Computed values

Mg3Ti2 (R-3m) / PBEsol / frequency of the lowest Γ-point optical mode (negative values denote imaginary frequencies): 68.85 cm^-1
HfZrTa2Ge2 (I4mm), ε_[110] = +1%, uniaxial / r2SCAN / frequency of the lowest Γ-point optical mode (negative values denote imaginary frequencies): 98.61 cm^-1